Simulation summary

O vacancy near the amorphous HfO₂/amorphous InGaZnO₄ interface, 0.5 Å into the amorphous InGaZnO4 from interface 2, total charge 0, reaction: the O vacancy + H2 → 2 H on its cations
functional: r²SCAN
remark: one path at one site in one model; the H2 is bound to the site; not checked against measurements
ΔETS vs. neutral site + H₂(g): 1.19 eV
energy of the reaction-path end point relative to the neutral site and H₂ at infinite separation: 0.56 eV

O vacancy near the amorphous Al₂O₃/amorphous InGaZnO₄ interface, 6.4 Å into the amorphous InGaZnO4 from interface 1, total charge 0, reaction: the O vacancy + H2 → 2 H on its cations
functional: r²SCAN
remark: one path at one site in one model; an end point may not be fully relaxed; more than one step, with one saddle converged; not checked against measurements
ΔETS vs. neutral site + H₂(g): 1.92 eV